## V3RuIr2 (P4/mmm)
r2SCAN results
occupation n_3d per V atom: 3.8
DOS-weighted average of E − EF over occupied V 3d states: -2.30 eV
occupation n_4d per Ru atom: 7.3
DOS-weighted average of E − EF over occupied Ru 4d states: -3.03 eV
occupation n_5d per Ir atom: 7.9
DOS-weighted average of E − EF over occupied Ir 5d states: -3.63 eV

## C17H14ClIO2S (P-1)
r²SCAN+rVV10 results
sulfur electric field gradient (Vzz): -19.3 ×10²¹ V/m²
EFG asymmetry parameter η at the S site: 0.27
absolute value of eQV_zz/h at the sulfur nucleus: 32.4 MHz
max. NQR freq. (S): 16.4 MHz
iodine electric field gradient (Vzz): 108 ×10²¹ V/m²
EFG asymmetry parameter η at the I site: 0.05